CdSe in P63mc, wurtzite structure, in shear on (0001) along [1-100], other stresses relaxed by r2SCAN → shortest Cd–Se bond length at peak stress among bonds present in the unstrained crystal 2.63 angstrom, length of the longest original Cd–Se bond at the stress maximum 2.76 angstrom